Simulation summary

DFT (PBEsol) gives AgCd2Pd (Fm-3m) a magnetic moment of 0.00 μB/atom.